Compound  Symmetry  Case  Functional  Result
InBP2  P-4m2  -  PBE  lowest optical phonon frequency at Γ (imaginary shown as negative) 115.2 cm^-1
niobium ditelluride (NbTe2)  -  isolated sheet  PBE  density of states within about 0.2 eV of the Fermi energy 1.054 states/eV per atom; in-plane ⟨Y2D⟩ 53.78 N/m
hexagonal Zn2OSe  P-6m2  under an applied pressure of 6 GPa  PET-OMat-S (machine-learned potential)  V/N 17.1 Å^3/atom
tetragonal Al2PSb  P-4m2  -  PBEsol  V/N 24.6 Å^3/atom